Computed values

Task: estimate the DFT-PBEsol result for the (10-11) surface of RuCo6 (space group R-3) (8.3 Å film).
Answer: net spin moment 1.42 Bohr magnetons per atom

Task: estimate the DFT-PBEsol result for a (110) slab of Al<sub>5</sub>IrNi<sub>2</sub>Rh<sub>2</sub> (space group P4/mmm) (6.2 Å thin film).
Answer: computed band gap E<sub>g</sub> 0.00 eV

Q: What does DFT-PBEsol give for the Si<sub>Ga</sub> defect in GaLa (space group C2/c) (substitution level 1/14)?
A: The electronic DOS in a window of about ±0.4 eV centered on the Fermi energy is 1.030 states/eV per atom.

Task: estimate the PET-OMAD-S+D3(BJ) (machine-learned potential) result for AgHgLiS<sub>3</sub>SnTe (space group P1).
Answer: v<sub>t</sub> (polycrystal) 1.577 km s⁻¹ and Debye temperature derived from elastic moduli 183.6 K

Task: estimate the TPSS result for Sn substituting for Si in a sheet of SiTe2 (1 in 8) (remark: doubtful: it includes the strain energy of another functional's geometry).
Answer: ΔE<sub>sub</sub> -0.12 eV

Task: estimate the rev-vdW-DF2 result for the (010) surface of RbHg2InTe4 (space group I222) (4.4 Å film).
Answer: E<sub>vac</sub> − E<sub>CBM</sub> 3.35 eV

Task: estimate the DFT-HSE06 result for Li2ZnSiSeSTe2 (space group P1).
Answer: volume per atom 24.4 Å³ per atom

Q: What does PBEsol+SOC give for a (100) slab of CoNi<sub>2</sub>Pt<sub>3</sub> (space group C2/m) (6.5 Å thin film)?
A: The workfunction is 5.34 eV.